Compound & Case & Theory & Remark & Result \\
\hline
clean GaN(10$\bar{1}$0) surface & ordered monolayer of the thiol C11H22S (R-SH → RS* + H*, R = undec-10-enyl, H* on a surface anion) & BEEF-vdW on rev-vdW-DF2 geometries & this kind of calculation missed its lab check & most stable coverage by energy per molecule (among 2.43, 3.04 and 4.06) 2.43 molecules/nm² \\
bare WC(0001), ending in W & ordered monolayer of the amine C4H11N (R-NH2 → RNH2*, R = butyl) & r2SCAN+rVV10 on rev-vdW-DF2 geometries & this kind of calculation missed its lab check & most stable coverage by energy per molecule (among 3.9, 4.55 and 5.47) 3.90 molecules/nm² \\
bare Cu2O(111) & ordered monolayer of the carboxylic acid C7HF5O2 (R-COOH → RCOO* + H*, R = pentafluorophenyl, H* on a surface anion) & rev-vdW-DF2 & this kind of calculation missed its lab check; a non-stoichiometric surface may be more stable; at one density or more, includes a rearrangement of the surface; at one density or more, protons moved, so the layer isn't quite the equation's product & grafting density σ with the lower energy per molecule (tested at 2.15 and 3.23) 3.23 molecules/nm² \\
bare RuO2(110) & ordered monolayer of the phosphonic acid C4H11O3P (R-PO(OH)2 → RPO3H* + H*, R = butyl, H* on a surface anion) & rev-vdW-DF2 & this kind of calculation missed its lab check; r2SCAN+rVV10's magnetism here may be an artefact; at one density or more, not every molecule is bonded to the surface; at one density or more, a proton has passed between the heads, so the equation gives their average form; at one density or more, without spin, though the layer may be magnetic & most stable coverage by energy per molecule (among 2.55, 3.4 and 5.1) 2.55 molecules/nm² \\
uncovered (110) surface of SnO$_2$ with the rutile structure & ordered monolayer of the phosphonic acid C12H11O3P (R-PO(OH)2 → RPO3H* + H*, R = biphenyl-4-yl, H* on a surface anion) & rev-vdW-DF2 & this kind of calculation missed its lab check; sensitive to the slab's thickness; at one density or more, not every molecule is bonded to the surface; at one density or more, protons moved, so the layer isn't quite the equation's product; at one density or more, a proton has passed between the heads, so the equation gives their average form & most stable coverage by energy per molecule (among 2.33, 3.11 and 4.66) 2.33 molecules/nm² \\
clean TiN(100) surface & ordered monolayer of the sulfonic acid C18H38O3S (R-SO3H → RSO3* + ½ H2, R = octadecyl) & rev-vdW-DF2 & this kind of calculation missed its lab check & most stable coverage by energy per molecule (among 3.2, 3.74 and 4.48) 4.48 molecules/nm² \\
uncovered (110) surface of GeO$_2$ with the rutile structure & ordered monolayer of the thiol C8H18S (R-SH → RS* + H*, R = octyl, H* on a surface anion) & BEEF-vdW on rev-vdW-DF2 geometries & this kind of calculation missed its lab check; sensitive to the slab's thickness; at one density or more, not every molecule is bonded to the surface; at one density or more, protons moved, so the layer isn't quite the equation's product & most stable coverage by energy per molecule (among 2.8, 3.74 and 4.2) 2.80 molecules/nm² \\
bare Rh(111) & ordered monolayer of the thiol C12H23F3S (R-SH → RS* + ½ H2, R = 12,12,12-trifluorododecyl) & rev-vdW-DF2 & this kind of calculation missed its lab check & most stable coverage by energy per molecule (among 3.22, 4.02 and 4.6) 4.02 molecules/nm² \\
pristine (111) facet of Pt & ordered monolayer of the carboxylic acid C12H25NO2 (R-COOH → RCOO* + ½ H2, R = 11-aminoundecyl) & BEEF-vdW on rev-vdW-DF2 geometries & this kind of calculation missed its lab check & most stable coverage by energy per molecule (among 3.75, 4.28 and 5) 3.75 molecules/nm² \\
uncovered (110) surface of TiO$_2$ with the rutile structure & ordered monolayer of the thiol C6H5F9S (R-SH → RS* + H*, R = 1H,1H,2H,2H-perfluorohexyl, H* on a surface anion) & optB88-vdW on rev-vdW-DF2 geometries & this kind of calculation missed its lab check; sensitive to the slab's thickness; at one density or more, protons moved, so the layer isn't quite the equation's product & most stable coverage by energy per molecule (among 2.09, 2.61 and 3.49) 2.09 molecules/nm² \\
pristine (0001) facet of Co & ordered monolayer of the thiol C11H25NS (R-SH → RS* + ½ H2, R = 11-aminoundecyl) & optB88-vdW on rev-vdW-DF2 geometries & this kind of calculation missed its lab check & most stable coverage by energy per molecule (among 3.81, 4.76 and 5.44) 4.76 molecules/nm² \\
clean MgO(100) surface & ordered monolayer of the carboxylic acid C5H10O2 (R-COOH → RCOO* + H*, R = butyl, H* on a surface anion) & r2SCAN+rVV10 on rev-vdW-DF2 geometries & this kind of calculation missed its lab check & most stable coverage by energy per molecule (among 3.25, 3.79 and 4.55) 4.55 molecules/nm² \\
clean NiAl(110) surface & ordered monolayer of the thiol C11H24S (R-SH → RS* + ½ H2, R = undecyl) & r2SCAN+rVV10 on rev-vdW-DF2 geometries & this kind of calculation missed its lab check & grafting density σ with the lower energy per molecule (tested at 3.46 and 4.33) 3.46 molecules/nm² \\
bare α-Al2O3(1-102) & ordered monolayer of the thiol C6H6S (R-SH → RS* + H*, R = phenyl, H* on a surface anion) & r2SCAN+rVV10 on rev-vdW-DF2 geometries & this kind of calculation missed its lab check & grafting density σ with the lower energy per molecule (tested at 2.74 and 4.11) 2.74 molecules/nm² \\
clean hexagonal La$_2$O$_3$(0001) slab & ordered monolayer of the sulfonic acid C6H6O3S (R-SO3H → RSO3* + H*, R = phenyl, H* on a surface anion) & BEEF-vdW on rev-vdW-DF2 geometries & this kind of calculation missed its lab check; at one density or more, includes a rearrangement of the surface & most stable coverage by energy per molecule (among 2.99, 3.74 and 4.99) 2.99 molecules/nm² \\
bare Pd(111) & ordered monolayer of the amine C6H7N (R-NH2 → RNH2*, R = phenyl) & r2SCAN+rVV10 on rev-vdW-DF2 geometries & this kind of calculation missed its lab check; r2SCAN+rVV10's magnetism here may be an artefact; at one density or more, not every molecule is bonded to the surface; at one density or more, without spin, though the layer may be magnetic & most stable coverage by energy per molecule (among 3.81, 4.36 and 5.09) 3.81 molecules/nm² \\
bare Al(111) & ordered monolayer of the carboxylic acid C9H18O2 (R-COOH → RCOO* + ½ H2, R = octyl) & BEEF-vdW on rev-vdW-DF2 geometries & this kind of calculation missed its lab check & most stable coverage by energy per molecule (among 3.63, 4.15 and 4.84) 4.15 molecules/nm² \\
pristine (111) facet of Ir & ordered monolayer of the carboxylic acid C12H22O2 (R-COOH → RCOO* + ½ H2, R = undec-10-enyl) & r2SCAN+rVV10 on rev-vdW-DF2 geometries & this kind of calculation missed its lab check & most stable coverage by energy per molecule (among 3.93, 4.49 and 5.24) 4.49 molecules/nm² \\
bare TiC(100) & ordered monolayer of the thiol C12H26S (R-SH → RS* + ½ H2, R = dodecyl) & r2SCAN+rVV10 on rev-vdW-DF2 geometries & this kind of calculation missed its lab check & most stable coverage by energy per molecule (among 3.57, 4.29 and 5.36) 3.57 molecules/nm² \\
uncoated beta-Mo$_2$N(001) & ordered monolayer of the thiol C12H26S (R-SH → RS* + ½ H2, R = dodecyl) & BEEF-vdW on rev-vdW-DF2 geometries & this kind of calculation missed its lab check; r2SCAN+rVV10's magnetism here may be an artefact & grafting density σ with the lower energy per molecule (tested at 3.69 and 5.54) 3.69 molecules/nm² \\
clean ZrN(100) surface & ordered monolayer of the carboxylic acid C11H5F17O2 (R-COOH → RCOO* + ½ H2, R = 1H,1H,2H,2H-perfluorodecyl) & rev-vdW-DF2 & this kind of calculation missed its lab check & most stable coverage by energy per molecule (among 2.73, 3.18 and 3.82) 2.73 molecules/nm² \\
clean monoclinic ZrO$_2$($\bar{1}$11) & ordered monolayer of the amine C6H7N (R-NH2 → RNH2*, R = phenyl) & BEEF-vdW on rev-vdW-DF2 geometries & this kind of calculation missed its lab check & grafting density σ with the lower energy per molecule (tested at 2.25 and 4.51) 2.25 molecules/nm² \\
pristine (110) facet of W & ordered monolayer of the carboxylic acid C7H6O2 (R-COOH → RCOO* + ½ H2, R = phenyl) & r2SCAN+rVV10 on rev-vdW-DF2 geometries & this kind of calculation missed its lab check; at one density or more, a carboxylate has bent over, and binds through its carbon too; at one density or more, a ring has leant over, and binds through its carbons & most stable coverage by energy per molecule (among 3.54, 4.04 and 4.72) 4.04 molecules/nm² \\
clean AlN(10$\bar{1}$0) surface & ordered monolayer of the phosphonic acid C12H24F3O3P (R-PO(OH)2 → RPO3H* + H*, R = 12,12,12-trifluorododecyl, H* on a surface anion) & rev-vdW-DF2 & this kind of calculation missed its lab check; at one density or more, protons moved, so the layer isn't quite the equation's product; at one density or more, the molecules pull a cation off the surface, and may etch it & most stable coverage by energy per molecule (among 2.59, 3.24 and 4.32) 3.24 molecules/nm² \\
pristine (110) facet of Ta & ordered monolayer of the carboxylic acid C13H10O2 (R-COOH → RCOO* + ½ H2, R = biphenyl-4-yl) & r2SCAN+rVV10 on rev-vdW-DF2 geometries & this kind of calculation missed its lab check; at one density or more, a carboxylate has bent over, and binds through its carbon too & most stable coverage by energy per molecule (among 3.72, 4.35 and 5.21) 3.72 molecules/nm² \\
bare tetragonal SrTiO3(001), TiO2-ended & ordered monolayer of the thiol C8H18S (R-SH → RS* + H*, R = octyl, H* on a surface anion) & optB88-vdW on rev-vdW-DF2 geometries & this kind of calculation missed its lab check; at one density or more, protons moved, so the layer isn't quite the equation's product & grafting density σ with the lower energy per molecule (tested at 3.3 and 4.95) 4.95 molecules/nm² \\
α-quartz SiO$_2$(0001) slab with a geminal hydroxyl coverage of 9.7 OH/nm² & ordered monolayer of the aminosilane C15H36N2Si (O-H* + R-SiMe2(NMe2) → O-SiMe2R* + HNMe2, R = 11-aminoundecyl) & optB88-vdW on rev-vdW-DF2 geometries & this kind of calculation missed its lab check & most stable coverage by energy per molecule (among 1.95, 2.44 and 3.25) 1.95 molecules/nm² \\
pristine (111) facet of Ag & ordered monolayer of the phosphonic acid C11H25O4P (R-PO(OH)2 → RPO3H* + ½ H2, R = 11-hydroxyundecyl) & r2SCAN+rVV10 on rev-vdW-DF2 geometries & this kind of calculation missed its lab check & most stable coverage by energy per molecule (among 3.47, 3.97 and 4.63) 3.97 molecules/nm² \\
pristine (100) facet of Cu & ordered monolayer of the phosphonic acid C12H24F3O3P (R-PO(OH)2 → RPO3H* + ½ H2, R = 12,12,12-trifluorododecyl) & rev-vdW-DF2 & this kind of calculation missed its lab check & most stable coverage by energy per molecule (among 3.16, 3.94 and 4.51) 4.51 molecules/nm² \\
uncoated beta-Ga$_2$O$_3$(010) & ordered monolayer of the thiol C12H26S (R-SH → RS* + H*, R = dodecyl, H* on a surface anion) & optB88-vdW on rev-vdW-DF2 geometries & this kind of calculation missed its lab check; at one density or more, includes a rearrangement of the surface & most stable coverage by energy per molecule (among 1.46, 2.91 and 4.37) 1.46 molecules/nm² \\
bare wurtzite ZnO(10$\bar{1}$0) & ordered monolayer of the phosphonic acid C6H2F5O3P (R-PO(OH)2 → RPO3H* + H*, R = pentafluorophenyl, H* on a surface anion) & BEEF-vdW on rev-vdW-DF2 geometries & this kind of calculation missed its lab check; at one density or more, protons moved, so the layer isn't quite the equation's product & most stable coverage by energy per molecule (among 2.39, 2.98 and 3.98) 2.39 molecules/nm² \\
Si(111), with one OH on each top Si atom & ordered monolayer of the aminosilane C12H29NSi (O-H* + R-SiMe2(NMe2) → O-SiMe2R* + HNMe2, R = octyl) & rev-vdW-DF2 & this kind of calculation missed its lab check; at one density or more, includes a rearrangement of the surface & most stable coverage by energy per molecule (among 2.23, 2.61 and 3.13) 2.61 molecules/nm² \\